Relaxed structures from a DFT study of Na on Cd's site at the perfect screw dislocation in CdTe (F-43m)

They can include metastable forms and reference structures, such as a clean host or a free molecule. Learned potentials proposed many of the starting structures, and made any amorphous part.

The defect in the dipole's cell (Cd287NaTe288, charge +1), relaxed in r2SCAN:
576
Lattice="24.4714 -22.6404 2.3182 23.7863 22.6404 -2.3204 0 0 18.5481" pbc="T T T"
Cd 33.04 11.857 -0.885
Cd 30.35 8.08 -0.798
Cd 16.95 11.733 -0.814
Te 16.925 14.579 -0.764
Te 27.684 7.109 -0.662
Cd 22.309 7.974 -0.65
Te 30.359 10.914 -0.709
Te 22.314 10.815 -0.635
Cd 24.984 11.783 -0.606
Cd 19.607 15.483 -0.489
Cd 27.64 15.593 -0.494
Te 24.97 14.62 -0.435
Te 27.559 18.423 -0.211
Te 19.541 18.318 -0.099
Cd 22.209 19.326 -0.105
Cd 30.561 -3.202 0.341
Te 2.258 -0.473 0.255
Cd 4.92 0.509 0.297
Cd 45.091 0.414 0.379
Cd 14.458 -3.305 0.49
Te 42.374 -0.514 0.532
Te 10.293 -0.439 0.517
Te 4.892 3.336 0.558
Te 37.169 -4.223 0.71
Cd 39.761 4.203 0.808
Cd 7.559 4.291 0.752
Te 7.567 7.128 0.805
Cd 36.96 0.393 0.937
Cd 36.289 -7.032 1.012
Te 37.091 3.237 1.036
Te 39.742 7.04 0.994
Cd 10.25 8.026 1.076
Cd 12.95 11.721 1.181
Te 12.944 3.244 1.292
Te 15.616 7.008 1.348
Cd 34.39 8.053 1.256
Cd 11.922 -6.956 1.425
Cd 12.918 0.407 1.404
Te 34.377 10.891 1.41
Te 34.405 -0.652 1.484
Cd 15.631 4.166 1.529
Cd 31.688 4.332 1.534
Te 31.701 7.157 1.512
Cd 18.291 7.946 1.549
Te 18.296 10.789 1.507
Te 9.25 -7.944 1.633
Cd 29.003 11.834 1.625
Te 11.932 -4.121 1.739
Te 20.996 3.251 1.723
Te 29.038 3.344 1.734
Te 23.661 7.061 1.674
Cd 26.329 8.031 1.658
Te 26.332 10.868 1.709
Cd 20.967 11.742 1.683
Te 18.355 -0.566 1.848
Cd 23.661 4.224 1.78
Te 20.953 14.581 1.832
Te 28.991 14.671 1.809
Cd 23.621 15.555 1.892
Cd 6.439 -3.235 1.998
Te 26.411 -0.467 2.048
Cd 21.014 0.418 1.965
Cd 29.066 0.513 1.973
Cd 26.215 19.362 2.139
Te 23.549 18.383 2.197
Te 23.892 -4.261 2.474
Te 32.075 -4.185 2.528
Cd 18.528 -3.349 2.518
Cd 26.549 -3.282 2.486
Te 6.272 -0.444 2.596
Cd 0.906 0.473 2.592
Te 46.493 -0.506 2.652
Te 29.364 -7.985 2.837
Cd 23.968 -7.087 2.775
Te 15.873 -4.293 2.815
Cd 8.921 0.533 2.837
Te 21.312 -19.393 2.93
Cd 23.989 -18.423 2.851
Te 26.685 -11.778 2.947
Te 21.303 -8.053 2.856
Te 23.999 -15.586 2.974
Cd 26.669 -14.616 2.977
Cd 21.311 -10.886 2.986
Cd 29.357 -10.822 3.023
Cd 32.012 -6.973 2.954
Cd 41.062 0.406 2.955
Cd 18.635 -14.666 3.104
Cd 15.928 -7.112 3.117
Te 41.083 3.249 3.118
Te 8.915 3.357 3.08
Te 18.637 -11.831 3.16
Te 34.728 -11.767 3.242
Cd 38.087 -3.222 3.186
Te 38.339 -0.42 3.292
Cd 38.406 8.023 3.336
Te 37.478 -8.071 3.389
Cd 35.765 4.236 3.383
Te 11.593 7.055 3.42
Cd 13.264 -10.798 3.524
Te 35.733 7.075 3.544
Te 14.289 10.792 3.529
Cd 11.591 4.211 3.574
Te 13.259 -7.96 3.7
Cd 14.28 7.951 3.654
Cd 33.036 11.857 3.75
Na 34.338 -2.674 3.849
Te 14.303 -0.658 3.847
Cd 33.117 0.534 3.758
Te 33.087 3.345 3.799
Cd 30.349 8.077 3.846
Cd 16.969 11.692 3.838
Cd 40.114 -7.146 3.925
Te 16.962 3.2 3.874
Te 19.635 7.01 3.881
Te 30.356 10.912 3.931
Te 16.986 14.527 3.924
Cd 7.883 -7.021 3.977
Cd 19.63 4.169 4.021
Cd 27.679 4.277 4.043
Te 27.68 7.112 3.974
Cd 22.303 7.979 3.985
Te 22.311 10.82 4.003
Cd 24.979 11.791 4.033
Cd 16.951 0.352 4.119
Te 25.017 3.303 4.107
Cd 27.632 15.599 4.144
Cd 10.455 -3.179 4.186
Te 24.962 14.628 4.204
Cd 19.634 15.511 4.173
Te 7.806 -4.182 4.279
Te 22.387 -0.511 4.309
Te 30.48 -0.457 4.26
Cd 25.044 0.472 4.339
Te 27.567 18.429 4.437
Te 40.255 -4.359 4.501
Cd 42.846 -3.263 4.596
Te 19.618 18.333 4.573
Cd 22.263 19.335 4.567
Cd 30.602 -3.298 4.742
Te 19.885 -4.297 4.849
Te 27.932 -4.22 4.82
Cd 22.54 -3.319 4.773
Te 2.269 -0.466 4.885
Cd 4.93 0.512 4.932
Cd 45.179 0.467 5.015
Te 25.332 -8.012 5.101
Cd 28.003 -7.049 5.132
Cd 14.45 -3.306 5.126
Te 25.351 -19.339 5.157
Cd 28.02 -18.368 5.198
Cd 19.951 -7.119 5.17
Te 42.511 -0.507 5.182
Te 10.291 -0.438 5.151
Te 4.896 3.338 5.194
Cd 19.975 -18.439 5.268
Te 28.024 -15.533 5.298
Cd 22.655 -14.648 5.297
Te 22.664 -11.812 5.301
Cd 25.335 -10.847 5.258
Te 33.409 -7.945 5.312
Te 19.98 -15.604 5.41
Cd 30.697 -14.575 5.432
Te 30.716 -11.736 5.359
Te 17.283 -8.057 5.425
Cd 7.564 4.287 5.39
Te 7.568 7.122 5.443
Cd 17.289 -10.889 5.489
Cd 33.394 -10.789 5.536
Te 36.402 -4.281 5.491
Cd 39.763 4.231 5.47
Te 39.746 7.065 5.637
Cd 36.11 -7.124 5.66
Cd 37.036 0.525 5.721
Te 37.069 3.34 5.731
Cd 10.253 8.017 5.715
Te 14.606 -11.781 5.812
Cd 12.937 11.738 5.823
Te 12.943 3.244 5.927
Cd 34.383 8.043 5.883
Cd 12.916 0.408 6.039
Te 15.618 7.001 5.996
Te 34.374 10.882 6.04
Cd 11.918 -6.955 6.062
Cd 31.708 4.26 6.14
Te 31.709 7.1 6.129
Cd 15.631 4.159 6.171
Cd 18.297 7.929 6.196
Te 18.309 10.767 6.165
Te 9.245 -7.944 6.271
Te 34.402 -0.483 6.268
Te 23.655 7.064 6.309
Cd 26.323 8.034 6.293
Te 26.328 10.872 6.346
Cd 20.973 11.738 6.329
Cd 28.997 11.843 6.259
Te 11.924 -4.121 6.378
Te 20.991 3.249 6.355
Te 29.04 3.326 6.351
Cd 23.654 4.227 6.411
Te 28.983 14.677 6.448
Te 18.349 -0.568 6.483
Cd 29.087 0.495 6.546
Te 20.964 14.575 6.491
Cd 23.626 15.555 6.543
Cd 6.447 -3.234 6.639
Cd 21.008 0.416 6.596
Te 26.423 -0.467 6.663
Cd 38.788 -3.399 6.839
Cd 26.233 19.364 6.796
Te 23.573 18.381 6.874
Te 23.906 -4.257 7.102
Cd 18.521 -3.352 7.147
Cd 26.566 -3.277 7.11
Te 32.022 -4.169 7.195
Te 6.275 -0.442 7.234
Cd 0.941 0.485 7.233
Te 46.537 -0.495 7.295
Cd 23.97 -7.083 7.404
Te 15.867 -4.297 7.447
Cd 24.021 -18.392 7.489
Te 21.305 -8.049 7.49
Te 29.371 -7.96 7.475
Cd 34.671 -3.16 7.462
Cd 8.924 0.533 7.476
Te 21.347 -19.351 7.565
Te 24.01 -15.561 7.611
Cd 26.682 -14.599 7.614
Te 26.691 -11.762 7.583
Cd 21.315 -10.881 7.621
Cd 32.048 -7.005 7.6
Cd 41.086 0.401 7.551
Cd 18.642 -14.654 7.744
Cd 29.362 -10.799 7.658
Te 8.917 3.356 7.72
Te 18.64 -11.821 7.797
Cd 15.927 -7.116 7.753
Te 38.455 -0.651 7.835
Te 41.101 3.24 7.751
Te 34.722 -11.779 7.88
Te 37.44 -8.062 8.014
Cd 38.405 8.031 7.98
Cd 35.715 4.29 8.07
Te 11.594 7.05 8.06
Cd 13.261 -10.805 8.158
Cd 11.594 4.207 8.213
Te 35.719 7.115 8.198
Te 14.279 10.799 8.167
Te 13.258 -7.966 8.333
Cd 14.277 7.957 8.294
Cd 30.352 8.069 8.445
Cd 33.038 11.853 8.38
Cd 40.102 -7.192 8.55
Te 14.3 -0.659 8.485
Te 16.963 3.192 8.514
Te 33.058 3.333 8.452
Te 19.643 6.995 8.524
Cd 16.961 11.687 8.475
Cd 7.877 -7.019 8.615
Cd 33.022 0.505 8.608
Te 27.684 7.101 8.597
Cd 22.307 7.976 8.629
Te 30.359 10.904 8.551
Te 16.964 14.522 8.567
Te 25.014 3.3 8.733
Cd 19.634 4.155 8.662
Cd 27.679 4.265 8.663
Te 22.314 10.816 8.651
Cd 24.981 11.789 8.676
Cd 10.446 -3.18 8.83
Cd 16.951 0.345 8.759
Cd 19.614 15.505 8.813
Cd 27.628 15.6 8.79
Te 7.796 -4.182 8.929
Te 22.386 -0.511 8.937
Te 30.39 -0.457 8.911
Te 24.961 14.625 8.857
Cd 25.045 0.47 8.953
Te 40.127 -4.387 9.081
Te 27.546 18.426 9.11
Cd 42.748 -3.334 9.218
Te 19.567 18.328 9.213
Cd 22.221 19.325 9.208
Te 27.931 -4.223 9.446
Cd 22.527 -3.321 9.389
Te 19.875 -4.3 9.479
Cd 30.597 -3.253 9.464
Te 2.283 -0.463 9.532
Cd 45.176 0.445 9.641
Cd 4.941 0.516 9.574
Te 25.319 -8.015 9.737
Te 25.365 -19.329 9.796
Cd 28.032 -18.361 9.836
Cd 19.954 -7.121 9.807
Cd 27.983 -7.052 9.766
Cd 14.454 -3.307 9.762
Te 42.515 -0.546 9.791
Te 10.288 -0.439 9.794
Te 4.902 3.342 9.834
Cd 19.988 -18.438 9.905
Te 28.027 -15.528 9.936
Cd 22.655 -14.646 9.936
Te 22.66 -11.81 9.939
Cd 25.331 -10.85 9.895
Te 36.121 -4.154 9.862
Te 19.982 -15.603 10.049
Te 30.706 -11.736 9.994
Te 33.383 -7.955 9.962
Cd 7.568 4.292 10.029
Cd 30.699 -14.575 10.067
Cd 17.29 -10.886 10.127
Te 17.284 -8.054 10.063
Cd 39.761 4.219 10.09
Te 7.569 7.127 10.08
Cd 33.385 -10.804 10.17
Cd 36.048 -6.999 10.223
Cd 37.057 0.447 10.214
Te 37.08 3.278 10.327
Te 39.742 7.054 10.272
Cd 10.255 8.017 10.353
Cd 12.918 11.798 10.433
Te 14.605 -11.773 10.451
Cd 34.374 8.07 10.54
Te 12.941 3.24 10.567
Te 15.619 6.994 10.629
Cd 11.92 -6.959 10.695
Cd 12.915 0.404 10.678
Cd 31.674 4.322 10.746
Te 34.373 10.905 10.684
Cd 15.63 4.153 10.809
Te 31.693 7.15 10.759
Cd 18.3 7.915 10.833
Te 18.311 10.754 10.794
Te 9.248 -7.947 10.901
Te 34.408 -0.432 10.946
Te 23.665 7.053 10.945
Cd 26.334 8.021 10.923
Cd 29.009 11.827 10.888
Te 11.93 -4.123 11.012
Te 20.997 3.245 10.998
Te 29.024 3.341 10.988
Cd 23.663 4.216 11.049
Te 26.339 10.859 10.979
Cd 20.969 11.74 10.971
Te 18.355 -0.569 11.121
Te 20.943 14.579 11.138
Te 28.996 14.663 11.078
Cd 38.567 -3.291 11.24
Cd 21.016 0.411 11.233
Cd 29.031 0.514 11.208
Cd 23.608 15.557 11.185
Cd 6.428 -3.237 11.292
Te 26.383 -0.468 11.299
Cd 26.156 19.352 11.454
Te 23.479 18.377 11.552
Te 23.867 -4.27 11.728
Cd 26.513 -3.281 11.704
Cd 18.53 -3.352 11.788
Te 31.905 -4.189 11.877
Cd 34.526 -3.163 11.914
Te 46.525 -0.502 11.935
Te 6.269 -0.444 11.882
Cd 0.93 0.478 11.87
Cd 24.016 -18.402 12.125
Te 21.302 -8.054 12.13
Te 29.329 -7.979 12.115
Cd 23.97 -7.093 12.051
Te 15.873 -4.293 12.085
Cd 41.106 0.392 12.133
Cd 8.919 0.531 12.118
Te 21.346 -19.369 12.202
Te 24.005 -15.57 12.248
Te 26.677 -11.772 12.223
Cd 31.994 -7.029 12.237
Cd 26.676 -14.609 12.252
Cd 21.311 -10.886 12.262
Cd 29.348 -10.818 12.298
Cd 18.638 -14.66 12.381
Te 18.637 -11.827 12.435
Cd 15.93 -7.112 12.39
Te 38.447 -0.622 12.408
Te 41.096 3.232 12.377
Te 8.913 3.355 12.361
Te 34.719 -11.777 12.514
Te 37.381 -7.991 12.586
Cd 38.404 8.032 12.612
Cd 35.731 4.261 12.668
Te 11.587 7.051 12.701
Cd 13.264 -10.796 12.798
Te 35.727 7.097 12.824
Te 14.262 10.802 12.767
Cd 11.59 4.206 12.851
Cd 14.271 7.959 12.915
Te 13.26 -7.958 12.971
Cd 33.037 11.861 13.029
Te 14.305 -0.658 13.123
Te 33.029 3.448 13.068
Cd 30.35 8.074 13.1
Cd 16.947 11.669 13.088
Te 16.944 14.512 13.129
Cd 40.042 -7.145 13.151
Cd 7.886 -7.024 13.249
Cd 32.981 0.644 13.176
Te 16.967 3.194 13.152
Te 19.643 6.999 13.168
Te 27.683 7.106 13.242
Te 30.36 10.91 13.196
Cd 19.637 4.158 13.303
Cd 27.679 4.272 13.311
Cd 22.313 7.965 13.261
Te 22.322 10.806 13.279
Cd 24.991 11.778 13.306
Cd 16.956 0.346 13.397
Te 25.017 3.296 13.379
Cd 27.641 15.587 13.416
Te 39.979 -4.321 13.518
Cd 10.459 -3.179 13.462
Te 30.382 -0.427 13.542
Te 24.973 14.614 13.476
Cd 19.584 15.499 13.459
Te 7.812 -4.186 13.559
Te 22.381 -0.516 13.583
Cd 25.036 0.466 13.61
Te 27.563 18.416 13.715
Cd 42.622 -3.333 13.806
Te 19.322 18.325 13.895
Cd 22.041 19.3 13.873
Cd 22.538 -3.324 14.042
Te 19.881 -4.299 14.122
Te 27.808 -4.244 14.071
Cd 30.418 -3.23 14.086
Te 2.252 -0.473 14.18
Cd 4.916 0.503 14.217
Cd 45.153 0.439 14.271
Te 25.36 -19.336 14.434
Te 25.319 -8.022 14.385
Cd 19.951 -7.121 14.445
Cd 27.991 -7.067 14.434
Te 36.009 -4.134 14.415
Cd 14.459 -3.305 14.401
Te 42.482 -0.546 14.414
Te 10.293 -0.439 14.43
Cd 19.983 -18.444 14.535
Cd 28.027 -18.368 14.474
Cd 25.327 -10.856 14.54
Te 4.886 3.33 14.475
Te 28.02 -15.534 14.575
Cd 22.654 -14.652 14.575
Te 22.657 -11.817 14.579
Te 30.692 -11.742 14.636
Te 33.35 -7.976 14.588
Te 19.981 -15.609 14.684
Cd 30.691 -14.581 14.703
Te 17.282 -8.055 14.7
Cd 39.767 4.226 14.717
Cd 7.552 4.279 14.669
Te 7.554 7.115 14.719
Cd 17.29 -10.887 14.765
Cd 33.375 -10.827 14.806
Cd 35.992 -6.984 14.824
Cd 37.1 0.464 14.805
Te 39.745 7.058 14.906
Te 37.084 3.292 14.952
Cd 10.237 7.998 14.997
Te 14.605 -11.773 15.088
Cd 12.897 11.71 15.062
Te 12.944 3.244 15.203
Cd 34.385 8.055 15.169
Cd 11.923 -6.955 15.335
Cd 12.918 0.408 15.315
Te 15.617 7.007 15.257
Te 34.377 10.893 15.321
Cd 15.631 4.165 15.441
Cd 31.677 4.328 15.424
Te 31.697 7.157 15.413
Te 18.295 10.784 15.429
Te 9.25 -7.942 15.543
Te 34.366 -0.154 15.531
Cd 18.293 7.941 15.468
Cd 29.007 11.83 15.532
Te 21 3.245 15.638
Te 29.027 3.349 15.637
Te 23.665 7.054 15.587
Cd 26.333 8.023 15.568
Te 26.338 10.861 15.619
Cd 20.969 11.728 15.59
Te 11.934 -4.121 15.65
Cd 38.462 -3.215 15.684
Cd 23.666 4.217 15.692
Te 20.96 14.569 15.743
Te 28.996 14.666 15.717
Cd 33.996 -2.871 15.803
Te 18.356 -0.568 15.761
Cd 23.63 15.544 15.806
Cd 6.442 -3.237 15.913
Te 26.392 -0.469 15.948
Cd 21.017 0.412 15.88
Cd 29.037 0.523 15.857
Cd 26.191 19.356 16.046
Te 23.519 18.372 16.1
Te 23.879 -4.263 16.386
Cd 18.531 -3.352 16.427
Cd 26.533 -3.277 16.407
Te 31.721 -4.218 16.479
Te 6.271 -0.447 16.514
Cd 0.885 0.457 16.515
Te 46.463 -0.52 16.585
Cd 23.963 -7.088 16.689
Te 15.875 -4.294 16.724
Cd 41.041 0.385 16.735
Te 21.337 -19.375 16.836
Cd 24.01 -18.408 16.763
Te 21.298 -8.054 16.768
Te 29.372 -7.968 16.775
Cd 8.921 0.531 16.752
Te 24.006 -15.575 16.888
Cd 26.677 -14.608 16.894
Te 26.687 -11.771 16.864
Cd 21.311 -10.886 16.9
Cd 32.07 -7.053 16.917
Cd 18.642 -14.661 17.017
Cd 29.356 -10.807 16.951
Cd 15.93 -7.113 17.028
Te 38.403 -0.654 17.029
Te 41.086 3.223 17.007
Te 8.915 3.355 16.996
Te 18.637 -11.828 17.072
Te 34.687 -11.797 17.159
Te 37.326 -8.083 17.163
Cd 35.745 4.253 17.317
Te 11.595 7.052 17.336
Cd 38.408 8.028 17.251
Cd 13.264 -10.798 17.436
Te 14.275 10.811 17.408
Cd 11.593 4.208 17.488
Te 35.732 7.089 17.46
Te 13.26 -7.961 17.61
Cd 14.279 7.966 17.553
Cd 39.993 -7.334 17.728
Te 33.045 3.437 17.738
Te 14.305 -0.657 17.759
Te 16.965 3.199 17.785
Te 19.64 7.007 17.796
Cd 7.886 -7.021 17.889
Cd 19.634 4.166 17.935
Te 39.681 -4.485 18.03
Cd 16.954 0.351 18.033
Cd 32.991 0.639 17.97
Te 25.021 3.299 18.022
Cd 27.684 4.274 17.964
Cd 10.458 -3.179 18.098
Te 7.81 -4.184 18.193
Te 22.392 -0.511 18.225
Te 30.384 -0.43 18.191
Cd 25.052 0.469 18.26
Cd 42.578 -3.274 18.599
Te 27.906 -4.211 18.738
Cd 22.535 -3.319 18.689
Te 19.88 -4.298 18.763
Te 25.323 -8.015 19.016
Te 25.345 -19.35 19.073
Cd 28.013 -18.366 19.113
Cd 19.951 -7.12 19.084
Cd 27.988 -7.038 19.064
Cd 19.975 -18.452 19.17
Te 28.034 -15.528 19.212
Cd 22.651 -14.654 19.211
Te 22.66 -11.817 19.215
Cd 25.329 -10.85 19.174
Te 19.978 -15.616 19.322
Cd 30.706 -14.55 19.343
Te 30.748 -11.706 19.273
Te 17.283 -8.056 19.339
Te 33.528 -7.857 19.264
Cd 17.289 -10.887 19.402
Cd 33.427 -10.718 19.452
Te 14.606 -11.777 19.726
